First-principles data

formula & functional & remark & standard deviation over sites neighbouring voids of the molecule → 2 OH dissociation energy [eV] \\
\hline
water molecule added to amorphous indium–gallium oxide (In:Ga = 1:5), either intact or as two hydroxyl groups & HISS & a learned potential made the glass; not checked against measurements, and a related check on crystals missed & 0.26 \\